Simulation summary

Formula, Space group, System, Theory, Result, observed
La5B2N4O2, "P-1, #2", -, vdW-DF-C09, electronic density of states near the Fermi level (within about 0.4 eV) 0.248 states/eV per atom, -
AgAl2Te4, "P-42m, #111", "neutral N interstitial (N_i), 28 atoms/cell", HSE03, electronic density of states near the Fermi level (within about 0.4 eV) 0.325 states/eV per atom, -
La3Pt4Ge2, "C2/m, #12", -, BEEF-vdW, electronic density of states near the Fermi level (within about 0.4 eV) 0.685 states/eV per atom, -
delta-TiCu, "P4/mmm, #123", -, vdW-DF-cx, electronic density of states near the Fermi level (within about 0.4 eV) 1.137 states/eV per atom; arithmetic mean of the Voigt and Reuss shear moduli 25.20 GPa; Young's modulus E in the Hill approximation 71.19 GPa; C11 135.4 GPa; C12 133.1 GPa; C13 127.8 GPa, TiCu (amorphous): Young's modulus = 96.7 GPa (293 K)
MoPd9Ag2, "P4/mmm, #123", "Au on the Pd site (AuPd) (site 1 of 4), 1 out of 18", WC, electronic density of states near the Fermi level (within about 0.4 eV) 0.981 states/eV per atom, -
USb2, "P4/nmm, #129", "Bi on the Sb site (BiSb) (8-fold site), 1 out of 16", DFT (PBEsol), electronic density of states near the Fermi level (within about 0.4 eV) 2.179 states/eV per atom; total magnetic moment per cell 0.000 μ_B; largest local magnetic moment (spin contribution) 1.809 μ_B, -
Zr5SnGe2, Fmmm, -, DFT (r2SCAN), electronic density of states near the Fermi level (within about 0.4 eV) 0.904 states/eV per atom, -
Heusler MnCo2Ge, -, -, r2SCAN+rVV10, electronic density of states near the Fermi level (within about 0.4 eV) 0.385 states/eV per atom; spin polarization near the Fermi level 57.02 %; largest local magnetic moment (spin contribution) 3.239 μ_B, "ordered moment = 3.6 μB (L21, for Mn)"
ordered BaZnSi0.5Sn0.5, "P-6m2, #187", -, DFT (r2SCAN), electronic density of states near the Fermi level (within about 0.4 eV) 0.314 states/eV per atom, -
TmBi2O4Cl, "P4/mmm, #123", "neutral Bi vacancy (VBi), 32 atoms/cell", hybrid DFT (HSE06), electronic density of states near the Fermi level (within about 0.4 eV) 0.179 states/eV per atom; spin polarization near the Fermi level -48.44 %; total magnetic moment per cell 10.99 μ_B; largest local magnetic moment (spin contribution) 1.976 μ_B, -
LaRu2Ga2B, "P4/mmm, #123", "Sn on the Ga site (SnGa), 1 out of 8", optB88-vdW, electronic density of states near the Fermi level (within about 0.4 eV) 0.361 states/eV per atom, -
ZrRhAu, "I4mm, #107", "Cu on the Rh site (CuRh), 1 out of 9", DFT (PBEsol), electronic density of states near the Fermi level (within about 0.4 eV) 0.527 states/eV per atom, -
Y3Si4, "Cmcm, #63", -, HSE12, electronic density of states near the Fermi level (within about 0.4 eV) 0.250 states/eV per atom, -
Ag2F5, "P-1, #2", "Hg on the Ag site (HgAg) (site 3 of 4), 1 out of 8", DFT (r2SCAN), electronic density of states near the Fermi level (within about 0.4 eV) 0.218 states/eV per atom, -
PdGaAl, "I4mm, #107", "Zn on the Ga site (ZnGa), 1 out of 9", HISS, electronic density of states near the Fermi level (within about 0.4 eV) 0.191 states/eV per atom, -
Cr4NiGaS8, I-4m2, "Bi substituting for S (next to 3 Cr and 1 Ni), 1 in 16", DFT (PBEsol), electronic density of states near the Fermi level (within about 0.4 eV) 0.435 states/eV per atom; spin polarization near the Fermi level 28.99 %; total magnetic moment per cell 20.87 μ_B; largest local magnetic moment (spin contribution) 2.703 μ_B, -
Hf5ZnSb3, "P6_3/mcm, #193", "In on the Sb site (InSb), 16.7% In substitution", N12, electronic density of states near the Fermi level (within about 0.4 eV) 0.514 states/eV per atom, -
CuAl2-type Ta2Ni, I4/mcm, -, DFT (r2SCAN), electronic density of states near the Fermi level (within about 0.4 eV) 0.851 states/eV per atom, -
TiAuAl2, "P4/mmm, #123", "neutral Ti vacancy (VTi), 32 atoms/cell", HSE03, electronic density of states near the Fermi level (within about 0.4 eV) 0.405 states/eV per atom, -
Nb4MoCN4, "P3m1, #156", -, r2SCAN+SOC, electronic density of states near the Fermi level (within about 0.4 eV) 0.167 states/eV per atom, -
CoPt2Al, I4/mmm, "Ge substituting for Al, 1 in 8", DFT (PBEsol), electronic density of states near the Fermi level (within about 0.4 eV) 0.717 states/eV per atom; spin polarization near the Fermi level -57.27 %; total magnetic moment per cell 16.02 μ_B; largest local magnetic moment (spin contribution) 1.689 μ_B, -
infinite-layer CaCuO2, -, "In on the Ca site (InCa), 1 out of 8", TM, electronic density of states near the Fermi level (within about 0.4 eV) 0.168 states/eV per atom, -
Ta2Co, I4/mcm, "Nb substituting for Ta, 1 in 16", DFT (PBEsol), electronic density of states near the Fermi level (within about 0.4 eV) 0.917 states/eV per atom, -
Cr3Si-type Mo3Sn, -, "Al on the Sn site (AlSn), 1 out of 8", hybrid DFT (HSE06), electronic density of states near the Fermi level (within about 0.4 eV) 0.445 states/eV per atom, -